{"compound": "interstitial C near the interface of SiO2 on 4H-SiC(11-20)", "system": "0.9 Å into the 4H-SiC from interface 1, bonded to 1 C + 2 Si at charge +2, bonded to 1 C + 3 Si at charge -2", "method": "HSE06", "remark": "one site in one model; one charge is only metastable; a lower state of another sort isn't counted; the defect moves or rebonds away from this site; this method missed its lab check; includes rebonding", "vertical (-1 → 0) level relative to the valence band maximum of 4H-SiC [eV]": 1.65, "Franck-Condon relaxation energy in charge state 0 after the vertical transition from -1 [eV]": 2.20, "offset ΔQ of the potential energy minima in the configuration coordinate diagram, 0/-1 [amu^½ Å]": 10.4}